Computed values

Sb<sub>2</sub>AsS<sub>2</sub> [C2/m] was studied in r2SCAN, where its high-frequency dielectric constant ε<sub>∞</sub> (r2SCAN) equals 18.18.
Y2WO6 [P2/c] was studied in r2SCAN, where its high-frequency dielectric constant ε<sub>∞</sub> (r2SCAN) equals 4.48.
Pb<sub>2</sub>B<sub>2</sub>O<sub>5</sub> [P2<sub>1</sub>/c] was studied in r2SCAN, where its high-frequency dielectric constant ε<sub>∞</sub> (r2SCAN) equals 4.12.
CdIn<sub>3</sub>AsTe<sub>4</sub> [P1] was studied in r2SCAN, where its high-frequency dielectric constant ε<sub>∞</sub> (r2SCAN) equals 9.26.
Within r2SCAN, Ca<sub>2</sub>VN<sub>3</sub> [C2/c] is found to have a high-frequency dielectric constant ε<sub>∞</sub> (r2SCAN) of 6.32.
Within r2SCAN, chalcopyrite AgAlTe<sub>2</sub> is found to have a high-frequency dielectric constant ε<sub>∞</sub> (r2SCAN) of 7.58.
orthorhombic LaGaO<sub>3</sub> was studied in r2SCAN, where its high-frequency dielectric constant ε<sub>∞</sub> (r2SCAN) equals 4.63.
chalcopyrite LiInTe<sub>2</sub> [I-42d] was studied in r2SCAN, where its high-frequency dielectric constant ε<sub>∞</sub> (r2SCAN) equals 6.39.
tetragonal LaVO<sub>4</sub> was studied in r2SCAN, where its high-frequency dielectric constant ε<sub>∞</sub> (r2SCAN) equals 3.91.
ilmenite CdTiO3 [R-3] was studied in r2SCAN, where its high-frequency dielectric constant ε<sub>∞</sub> (r2SCAN) equals 5.18.
CuAlTe<sub>2</sub> [I-42d] was studied in r2SCAN, where its high-frequency dielectric constant ε<sub>∞</sub> (r2SCAN) equals 8.58.
Cu<sub>2</sub>SiTe<sub>2</sub>Se [Cmc2<sub>1</sub>] was studied in r2SCAN, where its high-frequency dielectric constant ε<sub>∞</sub> (r2SCAN) equals 12.52.
Within r2SCAN, KBO2 [R-3c] is found to have a high-frequency dielectric constant ε<sub>∞</sub> (r2SCAN) of 2.36.
Ag2CdSiTe3S [Cm] was studied in r2SCAN, where its high-frequency dielectric constant ε<sub>∞</sub> (r2SCAN) equals 8.40.
HgGa<sub>2</sub>Se<sub>2</sub> [R-3m] was studied in r2SCAN, where its high-frequency dielectric constant ε<sub>∞</sub> (r2SCAN) equals 7.23.
Within r2SCAN, SrZrN<sub>2</sub> [P4/nmm] is found to have a high-frequency dielectric constant ε<sub>∞</sub> (r2SCAN) of 6.26.